When Fr2SnTeS2 [C2/m] is calculated with r²SCAN+rVV10, the ΔH_f is -1.0 eV atom⁻¹.

We ran r2SCAN meta-GGA on Na5GeAs3 [P21/c] and found that its ΔH_f is -0.5 eV atom⁻¹.